Calculated properties

Calculations on Na on Zn's site next to a vacancy of O in wurtzite ZnO (P63mc) (charge 0, spin 1/2, about Cs symmetry, nucleus: O with 4 Zn at 1.94 to 1.99 Å, 1.94 Å from the atom with the most spin, mean of 2 alike) with PBEsol on HSE06 geometries (remark: this charge is never the stable one) yield an isotropic ¹⁷O hyperfine coupling a of -19.9 MHz, an axial ¹⁷O hyperfine coupling b (A∥ = a + 2b) of -3.83 MHz, a quadrupole coupling eQVzz/h of ¹⁷O of -0.86 MHz and a net spin on the atom (in its Voronoi cell) of 0.027 electrons.
Calculations on P-4m2 InAlP2 with 6.8×10²⁰ Zn atoms/cm³ occupying 6.25% of the In positions (atomically ordered alloy, neutral dopants on a regular lattice, r2SCAN cell of the dopant-free crystal, SOC off) with LAK on r2SCAN geometries (remark: not checked against measurements) yield a band velocity relative to the undoped band's (corrected for the array's band folding, at the Fermi surface) of 0.99, a spectral weight kept by the unfolded band (at the Fermi surface) of 94 %, a share of the band on Zn (at the Fermi surface) of 3.2 % and a share of the band on the replaced atom before doping (at the Fermi surface) of 1.1 %.
With HSE06//r2SCAN+rVV10, we obtain for Br-adsorbed GaAs(110) (θ = 5.9 Br/nm², initially adsorbate-free surface) (cell area 1.35 nm²) (remark: a rebuilt layer, which a real surface needn't reach; r2SCAN+rVV10 missed its lab check on level shifts) a highest occupied level of the slab's upper half (relative to vacuum) of -6.58 eV and a lowest unoccupied level of the slab's upper half (relative to vacuum) of -4.63 eV.
Calculations on a surface O atom (bonded to H and Hf, and to Zr of the adsorbate; 0.4 Å above the adsorbate-free surface's top heavy atom) beside reacted Zr(NMe2)4 (turned into C8H26N4Zr (with H2 from the slab, on O)) on surface-hydroxylated m-HfO2(001) (7.6 OH_br/nm²) (θ = 0.95 nm⁻²) with r2SCAN ΔSCF on r2SCAN+rVV10 geometries (remark: its lab check passed, but had no case like this; other products may be lower) yield a core-level O 1s binding energy (from the vacuum level of the adsorbate-free surface, calibrated to one measured line) of 536.72 eV, a core-level O 1s binding-energy shift (relative to the substrate's own line) of 1.42 eV, an initial-state part of the O 1s shift (relative to the substrate's own line) of 0.67 eV and a final-state (screening) part of the O 1s shift (relative to the substrate's own line) of 0.75 eV.
With r2SCAN + T-matrix and Boltzmann transport, we obtain for a Ce dopant on a Ga site (Ce_Ga) in beta-Ga2O3 (octahedrally coordinated Ga site, q = +1, defect density 1e20 cm⁻³, without phonon-carrier scattering) (remark: this method missed its lab check on dopants that give free carriers; the defect's scattering is probably a little low; the longest shear waves are probably too slow) a mean phonon-defect scattering rate (1 THz) of 1.2 ns⁻¹.
Calculations on Cu2Al3 (P-3m1) with PBEsol on rescaled r2SCAN geometries (remark: not checked against measurements) yield a bulk ballistic conductance per area at 300 K (along [1-100]) of 0.591 ×10¹⁵ S/m².
Calculations on vacancy-mediated Pd diffusion in WSi2 (I4/mmm, #139) (substitutional on the Si site, paired with a Si vacancy, chemical potentials limited by the elemental phases or spontaneous vacancy formation, competing compounds neglected) with PBEsol on r2SCAN geometries (remark: the same calculation in r2SCAN missed its lab check; may not be converged with the cell's size; diffusion in real samples may be far faster) yield an activation energy of diffusion with equilibrium vacancies (W-rich) of 2.42 eV and an activation energy of diffusion with equilibrium vacancies (Si-rich) of 3.09 eV.
With HSE06 ΔSCF on r2SCAN geometries, we obtain for an O atom (neighbours Ga at 1.84 Å (which has 4 O), Ga at 1.93 Å (5 O), Zn at 2.12 Å (3 O), Zn at 2.23 Å (4 O); 2.57 Å from the defect) at interstitial H (charge -1; as H on metal; nearest metals Zn at 1.7 Å, Zn at 1.7 Å, Zn at 2.8 Å, Zn at 3.1 Å and Ga at 3.2 Å) in amorphous ternary oxide containing gallium and zinc in a mole ratio of 1 to 1 (remark: not checked against measurements; a learned potential made the glass; usually not the lowest form at this charge; without the cell's charged background, about 0.2 eV higher per unit of positive charge) a core-level O 1s binding-energy shift (relative to its element's mean in the defect-free film) of -0.47 eV.
With optB88-vdW//rev-vdW-DF2, we obtain for H2O* → OH* + H* on Hf/N-terminated HfN(100) (remark: the same calculation in rev-vdW-DF2 missed its lab check) an activation barrier from the adsorbed reactant of 0.39 eV and an energy of the transition state relative to the gas-phase reactant of -0.43 eV.
Calculations on Mn on the Co site at the Σ9 (221)[1-10] symmetric tilt GB in CaF₂-type CoSi2 (areal solute density 0.79 atoms/nm²) with r2SCAN + Landauer transport (remark: this method missed its lab check on pure metals' clean boundaries; a lower, rearranged form isn't counted; what a magnetic solute adds depends strongly on the functional; the functionals differ on the solute's moment; may not be converged) yield a specific resistance of one spin channel alone (spin up) of 3.97 fΩ m² and a specific resistance of one spin channel alone (spin down) of 3.41 fΩ m².
Calculations on the etch step (*C)3Si• + HCl(g) → (*C)3SiCl + H(g) (the dangling bond taking Cl from HCl) on (0001) face of 4H-SiC with one hydrogen atom bonded to every surface silicon atom (in-plane cell area of 0.98 nm²) with transition-state theory on RPBE//r2SCAN+rVV10 (remark: r2SCAN+rVV10 missed its lab check on barriers; on the hexagonally stacked one of this polytype's two terraces; semilocal DFT tends to lower or remove radicals' barriers) yield a log10 of the rate of crossing the barrier in s⁻¹ (from the gas at 1 Torr, per free site, 25 °C) of -6.5, a log10 of the rate of crossing the barrier in s⁻¹ (from the gas at 1 Torr, per free site, 250 °C) of -2.3 and a log10 of the rate of crossing the barrier in s⁻¹ (from the gas at 1 Torr, per free site, 600 °C) of 0.1.
Calculations on an O atom (bonded to 1 In and 2 Ga; 3.18 Å from the defect) at an O vacancy (charge 0; the missing O was bonded to 1 In and 2 Ga; nearest metals Ga at 1.4 Å, In at 2.0 Å, Ga at 2.7 Å, Ga at 2.9 Å and Ga at 3.3 Å) in amorphous ternary oxide containing indium and gallium in a mole ratio of 1 to 5 with r2SCAN meta-GGA (remark: not checked against measurements; a learned potential made the glass; with the core hole its sign may differ) yield an initial-state O 1s binding-energy shift (relative to its element's mean in the defect-free film) of 0.40 eV and an initial-state O 1s binding-energy shift (relative to the same atom without the defect) of 0.04 eV.
Calculations on the reaction Ge-O-H* + ZnEt2 → Ge-O-ZnEt* + C2H6 (next cycle's ligand exchange; following O-H* + GeCl4 → O-GeCl3* + HCl and then O-GeCl3* + H2O → O-GeCl2(OH)* + HCl and then O-GeCl2(OH)* + H2O → O-GeCl(OH)2* + HCl and then O-GeCl(OH)2* + H2O → O-Ge(OH)3* + HCl; the grafted Ge is bonded to one O of the surface) on α-cristobalite SiO2(101) at a hydroxyl coverage of 4.9 nm⁻² (one OH per silanol Si) (simulation cell of area 1.63 nm²) with transition-state theory on HSE06-D3(BJ)//r2SCAN+rVV10 (remark: r2SCAN+rVV10 missed its lab check on barriers) yield a log10 of the rate constant of crossing the barrier in s⁻¹ (from the adsorbed state, 300 °C) of 5.5 and a log10 of the rate constant of crossing the barrier in s⁻¹ (from the adsorbed state, 400 °C) of 6.6.
Calculations on a Ga atom (bonded to 4 O at 1.81 to 1.89 Å) (the 2nd highest in coupling of 4 such) in amorphous multicomponent oxide with In, Ga and Zn cations in a mole ratio of 1:4:1 (quenched, defect-free, sample ID 3) with r2SCAN with semicore states (remark: such values missed their lab check; a learned potential made the glass) yield a quadrupole coupling C_Q of ⁷¹Ga of 22.9 MHz.
With HSE06 on r2SCAN geometries, we obtain for an O atom (bonded to 1 In, 1 Ga and 1 Zn; to 2 In, 1 Ga and 1 Zn without the defect; 2.87 Å from the defect) at an O vacancy holding one H (charge +1; as H on metal; the missing O was bonded to 2 In and 2 Zn; nearest metals In at 1.8 Å, In at 2.1 Å, Zn at 2.4 Å, Zn at 2.7 Å and Zn at 2.9 Å) in amorphous multicomponent oxide with In, Ga and Zn cations in a mole ratio of 5:1:6 (remark: such values missed their lab check; a learned potential made the glass; includes a lasting rearrangement of the glass) a quadrupole coupling C_Q of ¹⁷O of 4.91 MHz.
Calculations on a Re dopant on a Ti site (Re_Ti) in tetragonal PbTiO3 (P4mm, #99) with DD-RSH-CAM yield a distance from the Re atom to its nearest neighbour, O (charge 0) of 1.91 Å and a displacement of the Re atom from the lattice site (charge 0) of 0.29 Å.
Calculations on a vacancy of Ge in rutile GeO2 (P42/mnm) (net spin 2 μB at charge 0 and 1 μB at charge -1) with r2SCAN meta-GGA (remark: the same atoms are lower as another defect; the spin is unsure; this method missed its lab check) yield a transition level above valence band (0/-1) of 0.88 eV and a transition level below conduction band (0/-1) of 1.62 eV.
Calculations on a Ga dopant on a Mg site (Ga_Mg) in ordered Mg0.25Zn0.75Se (P-43m, #215) (alloy with an ordered atomic arrangement) with r2SCAN with HSE06 band edges (remark: a further charge may be stable; this method missed its lab check) yield a highest stable charge of 1 e and a lowest stable charge of 0.00 e.
Calculations on a self-supporting film (orientation (100), thickness 2.9 nm) of AuAl2 (Fm-3m, #225) (19-atomic-layer slab, Al termination on both surfaces, 300 K, current ∥ [011]) with r2SCAN meta-GGA (remark: not checked against measurements) yield a ballistic conductance per width (Fermi level shifted by -0.2 eV) of 26.9 G₀/nm, a ballistic conductance per width (Fermi level shifted by -0.1 eV) of 26.7 G₀/nm, a ballistic conductance per width (Fermi level shifted by +0.1 eV) of 26.8 G₀/nm and a ballistic conductance per width (Fermi level shifted by +0.2 eV) of 23.7 G₀/nm.
With HSE06 hybrid DFT, we obtain for the La–Ta complex (La_Zr–Ta_Zr) in monoclinic ZrO2 (P2_1/c, #14) (charge +1, spin 1/2, about C1 symmetry, nucleus: Zr with 7 O at 2.03 to 2.27 Å, 2.27 Å from the atom with the most spin) (remark: hardly checked against measurements for such a metal; a lower, rearranged state exists; the isotropic part lacks core polarization) an axial ⁹¹Zr hyperfine coupling b (A∥ = a + 2b) of 0.32 MHz.
With LAK ΔSCF on r2SCAN geometries, we obtain for an In atom (neighbours O at 2.02, 2.03, 2.18, 2.22 and 2.28 Å; nearest metal In at 3.23 Å; 2.66 Å from the defect) at interstitial H (charge +1; as a hydroxyl; nearest metals Zn at 2.4 Å, In at 2.7 Å, In at 2.7 Å, Zn at 2.9 Å and Zn at 3.0 Å) in amorphous In-Ga-Zn oxide (In:Ga:Zn = 2:1:3) (remark: not checked against measurements; a learned potential made the glass; without the cell's charged background, about 0.2 eV higher per unit of positive charge) a core-level In 3d binding-energy shift (relative to its element's mean in the defect-free film) of 0.06 eV.
With PBEsol ΔSCF on r2SCAN geometries, we obtain for the Te–Te complex (Te_Si–Te_Si) in Si-I (charge +2, atom: Si with 3 Si at 2.33 to 2.35 Å and 1 Te at 2.58 Å, 2.6 Å from the defect) (remark: such values missed their lab check; one k-point can split like atoms by about 0.3 eV; the frozen core may make Si's shifts 10 to 20% too large) a core-level Si 2p binding-energy shift (relative to the perfect crystal) of 0.98 eV.
Calculations on the gas-phase protolysis ScCp2Cl + CH3OH → Sc(CH3O)CpCl + CpH with r2SCAN-D4//ωB97X-D3(BJ) (remark: the same calculation in ωB97M-V missed its lab check on transition metals' reaction enthalpies) yield a reaction enthalpy at 298 K of 26.2 kJ/mol.
Calculations on the Y–vacancy complex (Y_Al–Va_Al) in 2H-AlN (charge 0, spin 3/2, about Cs symmetry, nucleus: Al with 4 N at 1.87 to 1.89 Å, 1.87 Å from the atom with the most spin, mean of 2 alike) with r2SCAN on HSE06 geometries (remark: the isotropic part lacks core polarization) yield an isotropic ²⁷Al hyperfine coupling a of -9.63 MHz and an axial ²⁷Al hyperfine coupling b (A∥ = a + 2b) of 0.30 MHz.